Simulation summary

Q: What does DFT-HSE06 give for V3MgO4 [C2/m, #12]?
A: The calculated least direct gap is 3.39 eV.

Task: estimate the r2SCAN+rVV10 with HSE06 band edges result for P3121 Te(10-10) on Cmcm InVO4(011), fit 2.
Answer: valence offset (film less substrate) 2.96 eV and conduction offset (film less substrate) -1.28 eV

Task: estimate the a dielectric-dependent hybrid + spin-orbit coupling result for the β-In0.25Al0.75GaO3/β-Al1.25In0.5Ga0.25O3 heterojunction, (010) orientation, at the in-plane lattice constant of β-Al1.25In0.5Ga0.25O3.
Answer: electron barrier from the first layer into the second -0.101 eV, calculated first layer's gap 5.50 eV and calculated second layer's gap 5.59 eV

Q: What does DFT-r2SCAN give for TaHf3O [Pm-3m, #221]?
A: The calculated band gap is 0.00 eV.

Task: estimate the HSE06 + spin-orbit coupling result for ZnS0.5Te0.5/AlP on GaAs0.71P0.29(110).
Answer: hole barrier from the first layer into the second 0.439 eV, calculated first layer's gap 2.21 eV and calculated second layer's gap 2.11 eV

Task: estimate the r2SCAN+rVV10 result for a FeAl3Si2(001) (Pbcn)/Zn2SnO4(001) (Imma) [spinel (100)] stack (remark: this method failed a lab check: work of separation).
Answer: work of separation 3.36 J/m²

Task: estimate the r2SCAN+rVV10 result for an YVO4(100) (I41/amd)/HfO2(111) (Fm-3m) stack.
Answer: work of separation 1.21 J/m², shortest distance across 2.12 Å and interface dipole 0.343 eV

Task: estimate the r2SCAN+rVV10 result for a Zr3Te(100) (I-4)/BeSe(100) (F-43m) stack.
Answer: shortest distance across 2.52 Å and interface dipole -1.07 eV

Q: What does r2SCAN+rVV10 give for Fm-3m Cu(110) on Pm-3m CsCl(110)?
A: The shortest distance across is 2.62 Å and the interface dipole is 2.26 eV.

Q: What does r2SCAN+rVV10 give for a Ti3Al(0001) (P63/mmc)/BAs(111)B (F-43m) stack, fit 2 (remark: this method failed a lab check: work of separation)?
A: The work of separation is 3.51 J/m².

Task: estimate the DFT-r2SCAN result for Ta2Ga2CuLa2NaO12 [P42/n, #86].
Answer: magnetic moment 0.00 μB/atom

Q: What does r2SCAN+rVV10 give for a NiTe2(0001) (P-3m1)/CuAlTe2(110) (I-42d) stack?
A: The shortest distance across is 2.65 Å and the interface dipole is -0.0963 eV.

Q: What does r2SCAN+rVV10 give for a CaF2(111) (Fm-3m)/GaP(111)A (F-43m) stack, fit 3?
A: The work of separation is 0.711 J/m², the shortest distance across is 2.14 Å and the interface dipole is -0.966 eV.

Q: What does r2SCAN+rVV10 give for a MgI2(0001) (P-3m1)/SrMg2Bi2(0001) (P-3m1) stack?
A: The work of separation is 0.202 J/m², the shortest distance across is 3.37 Å and the interface dipole is -0.435 eV.

Experiment gives the interface of MgO with SrTiO3 a valence band offset of 0 eV (in size).
Task: estimate the r2SCAN+rVV10 with HSE06 band edges result for a MgO(100) (Fm-3m)/SrTiO3(100) (Pm-3m) stack.
Answer: valence offset (film less substrate) -0.339 eV and conduction offset (film less substrate) 3.02 eV

Q: What does r2SCAN+rVV10 give for a Fe(111) (Im-3m)/Sr2NI(0001) (R-3m) stack?
A: The shortest distance across is 2.73 Å and the interface dipole is -0.133 eV.